* In2PSb (C222): DFT (PBE) density 6.442 g/cm³, average distance from each atom to its closest neighbor 2.805 Å, lattice parameter a 3.238 Å, cell parameter along the b axis 7.732 Å, lattice constant c 7.874 Å, average P-site bond length (6 nearest neighbors) 2.900 Å